Computed values

At the r2SCAN meta-GGA level, a complex of hafnium replacing zirconium and a native oxygen interstitial in m-ZrO2 (charge +2, C1 symmetry) shows a ⟨d(O–O)⟩ over 2 O neighbors of the defect O of 1.476 Å and a total magnetic moment (spin contribution) of 0 μB.